Compound; Symmetry; Method; Theoretical bandgap energy [eV]
Zr₃S₂Se₂Te₂; C2/m; r2SCAN+rVV10; 0.00